First-principles data

According to HSE06 hybrid DFT, antimony on the tellurium site (next to 2 Hf and 1 Pt) in a sheet of Hf2PtSe4Te2 (1 in 10) has a calculated width of the largest electronic gap close to E_F of 0.545 eV and a calculated highest occupied to lowest unoccupied eigenvalue gap of 0.000 eV.